Simulation summary

According to DFT-r2SCAN, MgCu2TiS4 (I-4) has a B_0 of 77 GPa.